DFT results

gas-phase reaction SnMe4 + H2S → SnMe3(SH) + CH4; CCSD(T)//PBE0-D3(BJ) (remark: not checked against measurements); reaction enthalpy at 298 K: -87.3 kJ/mol
stepped Si(001)-(2×1) with rebonded SB steps, H-terminated except at the reaction site, reaction SiH2Cl2(g) → SiHCl2* + H* (dissociative adsorption) at two neighbouring rebonded atoms at a step's foot (bare Ge and bare Ge), 4.73 nm² simulation cell; r2SCAN+rVV10; Si–Ge distance for the bond formed in the reaction, in the product: 2.37 Å; H–Ge distance for the bond formed in the reaction, in the product: 1.53 Å